First-principles data

Within B2GP-PLYP-D3(BJ)//ωB97X-D3(BJ), the gas-phase dissociative electron attachment e⁻ + GeMe3(CH2tBu) → GeMe2(CH2tBu)⁻ + CH3 (remark: not checked against measurements) is found to have a thermochemical threshold Eth(0 K) of 2.07 eV.

Within r²SCAN-D4//ωB97X-D3(BJ), the gas-phase dissociative electron attachment e⁻ + GeMe2(iPr) → GeMe(iPr) + CH3⁻ (remark: not checked against measurements) is found to have a thermochemical threshold Eth(0 K) of 2.23 eV.

Within PBE0-D3(BJ)//ωB97X-D3(BJ), the gas-phase ion-pair formation e⁻ + AlBr → Al⁺ + Br⁻ + e⁻ (remark: not checked against measurements) is found to have a thermochemical threshold Eth(0 K) of 7.27 eV.

the dissociative attachment of a free electron to CrOF (gas phase, products CrF⁻ and O) was studied in r²SCAN-D4//ωB97X-D3(BJ) (remark: not checked against measurements), where its thermochemical threshold Eth(0 K) equals 4.71 eV.

Within PBE0-D3(BJ)//ωB97X-D3(BJ), the gas-phase dissociative ionization e⁻ + Hmmp → CH3OCH2C(CH3)OH⁺ + CH3 + 2 e⁻ (parent molecule: 1-methoxy-2-methyl-2-propanol) is found to have a thermochemical threshold Eth(0 K) of 9.39 eV.

the gas-phase dissociative ionization e⁻ + 1-C4H8 → allyl⁺ + CH3 + 2 e⁻ (parent molecule: 1-butene, allyl: allyl radical) was studied in ωB97M-V//ωB97X-D3(BJ), where its thermochemical threshold Eth(0 K) equals 11.19 eV.

Within r²SCAN-D4//ωB97X-D3(BJ), the electron-induced cleavage of a free GaBr₃(CO) molecule into neutral GaBr₃, the CO⁺ fragment ion and 2 outgoing electrons (remark: not checked against measurements) is found to have a thermochemical threshold Eth(0 K) of 14.14 eV.

the electron-induced breakup of a free RhHCl₂ molecule into structurally rearranged RhHCl⁺, a neutral chlorine atom and 2 outgoing electrons was studied in CCSD(T)//ωB97X-D3(BJ) (remark: not checked against measurements; a large triples correction; a ground state's spin is unsure), where its thermochemical threshold Eth(0 K) equals 11.04 eV.

the gas-phase dissociative ionization e⁻ + Mg(O2CH)2 → Mg(O2CH)⁺ + O2CH + 2 e⁻ was studied in r²SCAN-D4//ωB97X-D3(BJ) (remark: not checked against measurements), where its thermochemical threshold Eth(0 K) equals 12.31 eV.

the dissociative attachment process e + NiOI → I⁻ + NiO in the gas phase was studied in PBE0-D3(BJ)//ωB97X-D3(BJ) (remark: not checked against measurements), where its thermochemical threshold Eth(0 K) equals -0.48 eV.

the gas-phase dissociative ionization e⁻ + Co(MeCp) → Co + MeCp⁺ + 2 e⁻ was studied in PBE0-D3(BJ)//ωB97X-D3(BJ) (remark: not checked against measurements; a ground state's spin is unsure), where its thermochemical threshold Eth(0 K) equals 10.57 eV.

Within r²SCAN-D4//ωB97X-D3(BJ), the gas-phase dissociative ionization e⁻ + SiMe3(OMe) → SiMe3 + OCH3⁺ (rearranged) + 2 e⁻ (remark: not checked against measurements) is found to have a thermochemical threshold Eth(0 K) of 12.14 eV.